Simulation summary

(CH3)2NNH2 on acac-precovered Ru(0001) (2.5 acac/nm²), 1.59 nm² cell, acac: acetylacetonate | r2SCAN+rVV10//rev-vdW-DF2 (remark: the same calculation in rev-vdW-DF2 missed its lab check on clean surfaces; the clean surface's cell may differ in width) | change in adsorption energy from the clean surface (positive if weaker) 0.86 eV
the reaction RhCl3* → RhCl2* + Cl* on Rh(111) precovered with 7.0 CH3 per nm², 1.01 nm² cell | RPBE//rev-vdW-DF2 (remark: the saddle has no imaginary mode on a rigid slab; the clean surface's value is doubtful) | energy of the transition state less that on the clean surface, both relative to the gas 1.88 eV